Simulation summary

amorphous InGaZnO4 with a low mass density of 4.75 g cm⁻³, Zn atom (bonded to 3 O; 3.21 Å from the defect) at an O vacancy holding one H (charge +1; as H on metal; the missing O was bonded to 1 In and 2 Ga; nearest metals In at 2.0 Å, Ga at 2.7 Å, Ga at 2.9 Å, Zn at 3.2 Å and Zn at 3.3 Å)
functional: DFT-r2SCAN
remark: not checked against measurements; a learned potential made the glass; includes a lasting rearrangement of the glass; without the cell's charged background, about 0.2 eV higher per unit of positive charge; with the core hole its sign may differ
initial-state ΔBE(Zn 1s) vs. the Zn mean in the defect-free film: 1.19 eV
initial-state Zn 1s core-level shift (CLS) from the same atom's binding energy in the pristine structure: 0.36 eV